Computed values

Task: estimate the r2SCAN+rVV10 result for Zn3TeO4F4 in No. 10.
Answer: E_form -1.96 eV atom⁻¹

Q: What does r2SCAN+rVV10 give for Pd6Ge2Bi in P-62m?
A: The G is 39 GPa and the E is 109 GPa.

Task: estimate the HSE06 result for Pb2ZnSi2O7 in No. 136.
Answer: theoretical bandgap 4.27 eV

Task: estimate the r2SCAN+rVV10 result for the (010) facet of GdSc22AlTe12S24 in No. 6.
Answer: specific surface energy 0.52 J m-2

Q: What does the study of doping limits (r2SCAN, against HSE06's band edges) give for AlSiCN in No. 156?
A: The p-type doping limit above the VBM is 0.70 eV and the n-type doping limit below the CBM is 0.73 eV.

Task: estimate the HSE06 result for Be7O6S in P63.
Answer: theoretical smallest direct band-gap energy E_g,dir 7.82 eV

Q: What does r²SCAN give for BaLa2GeS2 in No. 164?
A: The E_form is -1.94 eV atom⁻¹.

Q: What does r2SCANh give for Cu23ZnThAs7S32 in No. 8?
A: The E_form is -0.40 eV atom⁻¹.

Q: What does r²SCAN give for Os2Ir5Al8 in No. 65?
A: The total magnetic moment per atom is 0.00 μB per atom.

Q: What does r²SCAN give for LiRh3O6 in No. 8 (remark: the magnetic order is undecided)?
A: The largest atomic magnetic moment is 0.39 μ_B, the saturation magnetic polarisation J_s is 0.00 T, the magnitude of the spin polarisation of the Fermi-level density of states is 0.00 % and the FM stabilisation energy against the most favourable competing order is -2 meV per magnetic atom.

Task: estimate the r²SCAN result for Nb8Si11As5 in No. 25.
Answer: volume 15.9 A^3/atom

Q: What does r2SCAN+rVV10 give for Ba3Zr2S7 in No. 62?
A: The total magnetic moment per atom is 0.00 μB per atom.